Calculated properties

TaS2 (tantalum disulfide) (space group R-3m), point defect Pb_Ta, 1 out of 8 by LDA -> electronic density of states near the Fermi level (within about 0.4 eV) 0.448 states/eV per atom
WMo2VTe8 (space group Pmm2), point defect Vac_Te[0] (site 3 of 4), simulation box of 24 atoms by rVV10 (remark: doubtful: the cell, or its vacuum, may be too small for this result) -> electronic density of states near the Fermi level (within about 0.4 eV) 0.386 states/eV per atom, spin polarization P close to the Fermi level 4.60 %, total spin magnetic moment of the cell 1.264 μ_B, largest on-site spin moment 1.327 μ_B
La3Cu4Al4 (space group I-42m), Ag substituting for Cu, 1 in 12 by GGA-PBEsol -> electronic density of states near the Fermi level (within about 0.4 eV) 0.584 states/eV per atom
Y5SnSi2 (space group I4/mcm), point defect V_Si[0], simulation box of 32 atoms by GGA-PBEsol (remark: doubtful: it relaxed to a cell whose proportions differ from the given one's by over 8%) -> electronic density of states near the Fermi level (within about 0.4 eV) 1.145 states/eV per atom